{"formula": "(111) ZnSc2S4 surface", "sg": "Fd-3m, #227", "case": "half a plane of Sc termination above Zn", "xc": "r2SCAN", "azimuthally averaged tensile surface stress [N/m]": -0.4}
{"formula": "(110) β′-NbRu surface", "case": "NbRu termination above NbRu", "xc": "r2SCAN", "azimuthally averaged tensile surface stress [N/m]": 2.9}
{"formula": "(100) CoPd3 surface", "sg": "P4/mmm, #123", "case": "half a plane of CoPd termination above 2 Pd", "xc": "r2SCAN", "azimuthally averaged tensile surface stress [N/m]": 1.4}
{"formula": "(10-11) Ag6MnF12 surface", "sg": "R-3, #148", "case": "F termination above Ag, F and Ag", "xc": "r2SCAN", "azimuthally averaged tensile surface stress [N/m]": -0.1}
{"formula": "(10-1) Sc6As5Te surface", "sg": "C2/m, #12", "case": "Sc termination above Sc4As5Te", "xc": "r2SCAN", "azimuthally averaged tensile surface stress [N/m]": 1.7}
{"formula": "(101) Ti2Si surface", "sg": "I4/mcm, #140", "case": "Ti termination above Si", "xc": "r2SCAN", "azimuthally averaged tensile surface stress [N/m]": 2.0}
{"formula": "ErGa", "sg": "Cmcm", "case": "(001) surface, ending in ErGa over ErGa", "xc": "r2SCAN", "azimuthally averaged tensile surface stress [N/m]": 1.1}
{"formula": "(010) CrCl2 surface", "sg": "Pnnm, #58", "case": "Cl termination above Cr", "xc": "r2SCAN+U", "azimuthally averaged tensile surface stress [N/m]": 0.2}
{"formula": "(110) PuSn3 surface", "sg": "Pm-3m, #221", "case": "half a plane of Sn termination above PuSn", "xc": "r2SCAN", "azimuthally averaged tensile surface stress [N/m]": 0.6}
{"formula": "(0001) hexagonal Sc3In surface", "case": "Sc3In termination above Sc3In", "xc": "r2SCAN", "azimuthally averaged tensile surface stress [N/m]": 0.6}
{"formula": "(10-11) Y2Mg17 surface", "sg": "R-3m, #166", "case": "half a plane of Mg termination above 2 Mg, Y, 2 Mg, Mg and Mg", "xc": "r2SCAN", "azimuthally averaged tensile surface stress [N/m]": 0.4}
{"formula": "(101) CoPO3F·3H2O surface", "sg": "P-1, #2", "case": "2 H (out of OH2) termination above O, FH, O (out of OH2) and OH", "xc": "r2SCAN+U+rVV10", "azimuthally averaged tensile surface stress [N/m]": 0.4}